Simulation summary

[r²SCAN] Si diffusion in bulk Rh (remark: this method missed its lab check): Em of the substitutional Si–Rh vacancy pair = 1.15 eV